Calculated properties

* otherwise H-covered Si(001)-2×1, with its top layer of Ge, reaction Ga(C2H5)2* → GaH(C2H5)* + C2H4(g) (β-hydride elimination; the group's β H atom goes to the Ga atom that bore the alkyl) at the two atoms of one dimer (Ge-Ga(C2H5)2 and Ge-H), 2.36 nm² cell: HSE06-D3(BJ)//r2SCAN+rVV10 with a ωB97M-V cluster correction (remark: not checked against measurements) energy of reaction including desorption of the gaseous product 1.40 eV, reaction energy to the adsorbed products, before desorption 0.85 eV, desorption energy E_des of the gaseous product 0.55 eV
* otherwise H-covered diamond(111) surface, reaction NH2* → NH* + H* (decomposition of an adsorbed fragment; the group's H moves to a surface C atom that is two bonds from its site) at two neighbouring top atoms (C-NH2 and bare C), 0.88 nm² cell: HSE06-D3(BJ)//r2SCAN+rVV10 with a CCSD(T) cluster correction (remark: not checked against measurements) E_rxn -0.02 eV
* hydroxylated HfO2 (monoclinic) (-111), 2.3 terminal + 2.3 bridging OH/nm^2, reaction O-H* + O-AlMe(OiPr)* → (O)2Al(OiPr)* + CH4 (later ligand exchange; following O-H* + AlMe2(OiPr) → O-AlMe(OiPr)* + CH4; the grafted Al is bonded to one O and one OH of the surface), 1.31 nm² cell: ωB97M-V//r2SCAN+rVV10 (remark: not checked against measurements) overall reaction energy, products separated 1.01 eV, reaction energy to the adsorbed products, before desorption 0.79 eV, E_des of the gaseous product 0.23 eV
* clean GaAs(001)-β2(2×4), reaction CBr4(g) → CBr3* + Br* (dissociative adsorption) at the two atoms of one dimer (bare As and bare As), the dimer is a top one, 2.55 nm² cell: ωB97M-V//r2SCAN+rVV10 (remark: not checked against measurements) product energy referenced to the separated reactants -1.02 eV
* the reaction Mo(PF3)4* → Mo(PF3)3* + PF3* on Si-terminated Mo5Si3(110): rev-vdW-DF2 (remark: this method puts whole depositions too far uphill) reaction energy for separately adsorbed reactants and products -1.01 eV
* reaction CH3OH* + F* → CH3O* + HF* on Mo(321) precovered with 10.8 F per nm², 1.11 nm² cell: RPBE//rev-vdW-DF2 (remark: not checked against measurements) reaction energy for separately adsorbed reactants and products -0.11 eV
* SiF3I* → SiF3* + I* step on ZrSi2(021) with Si termination and axes c < a < b: optB88-vdW//rev-vdW-DF2 (remark: not checked against measurements) reaction energy for separately adsorbed reactants and products -1.73 eV
* the reaction Al(C2H5)* + H* → Al* + C2H6* on Al/Cu-terminated η2-CuAl(001) (axes b < c < a): rev-vdW-DF2 (remark: this method puts whole depositions too far uphill) reaction energy for separately adsorbed reactants and products -0.15 eV
* the reaction Ni(tmeda)Cl2* + AlH2* → Ni(tmeda)Cl* + AlH2Cl* on Al-terminated Ni2Al3(10-11), tmeda: tetramethylethylenediamine: rev-vdW-DF2 (remark: this method puts whole depositions too far uphill) reaction energy for separately adsorbed reactants and products -0.49 eV
* reaction AlH2(iPr-amd)* → AlH2* + iPr-amd* on Al-terminated NiAl(100), iPr-amd: N,N'-diisopropylacetamidinate: RPBE//rev-vdW-DF2 (remark: this method puts whole depositions too far uphill) reaction energy for separately adsorbed reactants and products -0.84 eV
* reaction Hf(N(CH3)2)2(NH2)(Cp)* → Hf(N(CH3)2)2(Cp)* + NH2* on Hf/N-terminated HfN(100): optB88-vdW//rev-vdW-DF2 (remark: this method puts whole depositions too far uphill) reaction energy for separately adsorbed reactants and products 0.23 eV
* reaction Al(CH3CH(CH2)CH3)Br2* → Al(CH3CH(CH2)CH3)Br* + Br* on Al-terminated D023-ZrAl3(110): optB88-vdW//rev-vdW-DF2 (remark: this method puts whole depositions too far uphill) reaction energy for separately adsorbed reactants and products -0.07 eV
* mono-Cl-terminated Si(100)-(2×1) (one Cl bonded to each dimer atom), etch step (*Si)SiCl3 + *Si-Cl → *Si-*Si + SiCl4(g), where the two that stay were already bonded before the step (SiCl4 leaving, with a neighbour's Cl; once the site has reacted with 2 Cl2; Ge in place of one of the site's Si neighbours), 1.18 nm² cell: r2SCAN+rVV10 (remark: this method missed its lab check on desorption; a ligand bridges two atoms, which the equation doesn't show; includes the strain of a crowded layer; other bonds change too) ΔE_rxn including desorption of the products -0.83 eV
* otherwise clean GaP(110), reaction AsH2* + H* → AsH* + H2(g) (elimination from an adsorbed fragment; the group's H leaves with the other site's H) at two bonded surface atoms (Ga-AsH2 and P-H), 1.25 nm² cell: HSE06-D3(BJ)//r2SCAN+rVV10 (remark: not checked against measurements) energy of reaction including desorption of the gaseous product 0.84 eV, reaction energy to the adsorbed products, before desorption 0.77 eV, desorption energy E_des of the gaseous product 0.07 eV
* reaction Ru(acac)2(CO)2* → Ru(acac)2(CO)* + CO* on Al-terminated RuAl(100), acac: acetylacetonate: rev-vdW-DF2 (remark: this method puts whole depositions too far uphill) reaction energy for separately adsorbed reactants and products -0.55 eV
* reaction N2H4* → 2 NH2* on Ir(111) precovered with 1.9 hfac per nm², 1.61 nm² cell, hfac: hexafluoroacetylacetonate: r2SCAN+rVV10//rev-vdW-DF2 (remark: not checked against measurements; the layer rearranges into a higher form than its reference, and a lower one may exist) reaction energy for separately adsorbed reactants and products -0.90 eV
* amorphous HfSiO4, reaction Si-O + CH3OH → Si-OCH3 + H-O of one molecule with one Si-O bond, at one 1.62 Å bond picked for a low transition state, with the attacked Si bonded to 4 O, and the leaving O to 1 Si and 2 Hf at angles of 93° and 171° to the bond: r2SCAN on r2SCAN+rVV10 geometries (remark: the same calculation in r2SCAN+rVV10 missed its lab check on reaction energies; a learned potential made the glass; other bonds change too; the search is unsure in glasses with a metal; the attacked bond doesn't fully break) energy of the product minus that of the free molecule plus the empty glass 0.31 eV
* amorphous-phase Y2O3, reaction Y-O + H2 → Y-H + H-O of one molecule with one Y-O bond, mean over 2 typical bonds: PBE0-D3(BJ) on r2SCAN+rVV10 geometries (remark: the same calculation in r2SCAN+rVV10 missed its lab check on reaction energies; a learned potential made the glass; the search is unsure in glasses with a metal; many such bonds gave no path; at some sites the attacked bond doesn't fully break) energy of the product minus that of the free molecule plus the empty glass 0.71 eV
* dissociation of adsorbed SiH3N(CH3)2 into adsorbed SiH2N(CH3)2 and H on Mo/Si-terminated tetragonal MoSi2(110): r2SCAN+rVV10//rev-vdW-DF2 (remark: not checked against measurements) reaction energy for separately adsorbed reactants and products 0.03 eV
* HCOOH* dissociation to COOH* + H* on C2H5/Ru(0001) with 4.9 C2H5 species/nm², 1.02 nm² cell: RPBE//rev-vdW-DF2 (remark: not checked against measurements; the layer has a lower arrangement that the search missed; the search may have missed a lower arrangement of the layer) reaction energy for separately adsorbed reactants and products -0.51 eV
* decomposition of surface-bound OC(O)CHC(O)O to surface-bound OC(O)CHCO and oxygen adatom on Pt(111): RPBE//rev-vdW-DF2 (remark: not checked against measurements) reaction energy for separately adsorbed reactants and products -0.07 eV
* surface reaction MoO(NH3)Cl4(ads) → MoO(HCl)(NH2)Cl3(ads) on Mo/N-terminated β-Mo2N(001): optB88-vdW//rev-vdW-DF2 (remark: this method puts whole depositions too far uphill) reaction energy for separately adsorbed reactants and products 1.63 eV
* reaction HCl* → Cl* + H* on Ru/Si-terminated CsCl-type RuSi(110) precovered with 8.2 Cl per nm², 0.97 nm² cell: RPBE//rev-vdW-DF2 (remark: not checked against measurements; the surface itself rearranges; the layer rearranges into a higher form than its reference, and a lower one may exist; the layer rearranges into a lower form than its reference; the layer has a lower arrangement that the search missed; the search may have missed a lower arrangement of the layer) reaction energy for separately adsorbed reactants and products 0.97 eV
* 3C-SiC(001)-2×1 with H on all other surface sites, reaction SiH2(g) → SiH2* (addition to dangling bonds; the Si atom bridges the two sites) at the two atoms of one dimer (bare Si and bare Si), 1.52 nm² cell: HSE06-D3(BJ)//r2SCAN+rVV10 (remark: not checked against measurements; a structure isn't fully relaxed) ΔE_rxn from the separated reactants to the product, at the most favourable site found -4.12 eV